First-principles data

- ScSbO4 (space group Cmmm), uniaxial strain ∥ [010]: -1.6%: HSE06 theoretical smallest direct gap 3.356 eV